Crystal; Symmetry; Case; expt.; Theory; Remark; Electron affinity [eV]
diamond-cubic germanium(111); -; 16.6 Å film, hydrogen-capped; -; HSE06 hybrid DFT; -; 3.90
Pt₂SSe₂Te; No. 156; isolated sheet, 1 layer; -; PBE+D3(BJ); doubtful; 4.86
B₃AlN₄(112̄0); No. 156; 5.4 Å film; -; DFT (PBEsol); -; 3.08
monoclinic GaAlO3; C2/m; (100) surface, 5.8 Å film; -; rSCAN; -; 3.45
In₂O₃ (indium oxide); No. 60; (010) surface plane, 5.5 Å film; In2O3 (Ia-3): electron affinity = 4.5 eV; r2SCAN+D3(BJ)-ATM; -; 5.41
Ga₂AlAs₃(010); No. 44; 12.1 Å film; -; HSE06@PBE; -; 3.90
LuCuNI(112̄0); No. 156; 5.6 Å film; -; DFT (PBEsol); -; 2.82
In2Al3P2As3; R3m; (11-20) surface, 6.2 Å film; -; DFT (PBE); -; 4.77
hexagonal germanium dioxide(0001); -; 9.5 Å film; -; DFT (PBEsol); -; 4.90
GaAl₂P₃(010); No. 44; 17.5 Å film; -; DFT-LDA; -; 4.65
AgCuS (silver copper sulfide); No. 62; (010) surface plane, 7.9 Å film; -; DFT (PBEsol); -; 4.14
MoSTe; -; isolated sheet; -; HSE06 hybrid DFT; doubtful; 3.26
BiSbS₃; No. 160; isolated sheet, 1 layer; -; r2SCAN+D3(BJ); doubtful; 5.09
6H-cadmium iodide; No. 156; isolated sheet, 3 layers; -; r2SCAN+D4; -; 3.85
InAl2P2As; Imm2; (100) surface, 4.0 Å film; -; PBE0@PBE; -; 3.06
wurtzite indium arsenide(101̄0); -; 7.4 Å film; InAs (F-43m): electron affinity = 4.88 eV; r2SCAN+rVV10; -; 4.06
Al4P2AsSb; R3m; (11-20) surface, 4.1 Å film; -; r2SCAN+D3(BJ); -; 3.66
InTe (indium monotelluride); No. 194; isolated sheet, 1 layer; -; PBEsol+D3; -; 3.69
r-boron nitride; -; isolated sheet, 4 layers; BN (cubic, F-43m): electron affinity = -0.3 eV; rev-vdW-DF2; doubtful; 2.03
In₂AlN₃; -; (100)-oriented film, about 10 Å thick (on the ordered crystal's own axes), with Ga for the outermost In; -; WC; -; 4.48
InGaPSb; P3m1; (11-20) surface, 6.4 Å film; -; DFT (PBE); -; 4.56
ordered Sb₂S₁.₅Te₁.₅; -; neutral V_Te (site 2 of 3) in a sheet, 20-atom cell; -; DFT (PBE); doubtful; 4.34
ZrBeSi(112̄0); No. 194; 7.4 Å film; -; DFT (PBE); doubtful: the k-points may have missed a band edge, or a crossing of bands; 4.46
ZnP₂O₆ (zinc metaphosphate); No. 15; (001) surface plane, 4.7 Å film; -; DFT (PBE); -; 5.56